{"formula": "AuCu6Ga", "sg": "P-6m2", "xc": "SCAN", "electronic DOS in a window of about ±0.4 eV centered on the Fermi energy [states/eV per atom]": 0.266}
{"formula": "LaMg4Sr", "sg": "F-43m, No. 216", "case": "neutral Mg self-interstitial, 24-atom cell, from the pure elements", "xc": "HSE06", "remark": "doubtful: it includes the strain energy of another functional's geometry", "formation energy E_f [eV]": 1.98}
{"formula": "zinc-blende InSb", "sg": "F-43m", "case": "W substituting for In, 1 in 16", "xc": "PBEsol", "remark": "doubtful: the moment doesn't fit the electron count, so bands are partly filled on this k-mesh", "total magnetic moment per cell [Bohr magnetons]": 1.25, "highest spin magnetic moment among all atomic sites [Bohr magnetons]": 0.669}
{"formula": "HgPb2S3 (100) surface", "sg": "C2/m, No. 12", "case": "6.0 Å film", "xc": "PET-OMAD-S (machine-learned potential)", "surface energy γ [J m-2]": 0.54}
{"formula": "ordered Ba1.5Sr0.5CuSi2O7", "sg": "Cm, No. 8", "xc": "r2SCAN", "net magnetization [μB per atom]": 0.08}
{"formula": "GaCr2Se4", "sg": "Fd-3m, No. 227", "case": "neutral Se on the Ga site, 28-atom cell, from the pure elements", "xc": "r2SCAN", "remark": "doubtful: it includes the strain energy of another functional's geometry", "formation energy E_f [eV]": 2.11}
{"formula": "PdRhFe (110) surface", "sg": "P4/nmm, No. 129", "case": "3.8 Å film", "xc": "MACE-MPA-0 (machine-learned potential)", "surface energy γ [J m-2]": 1.79}
{"formula": "NdB3O6", "sg": "C2/c", "case": "La substituting for Nd, 1 in 4", "xc": "PBEsol+SOC", "remark": "doubtful", "total magnetic moment per cell [Bohr magnetons]": 8.867, "highest spin magnetic moment among all atomic sites [Bohr magnetons]": 2.781, "magnitude of the largest atomic orbital magnetic moment [Bohr magnetons]": 1.810}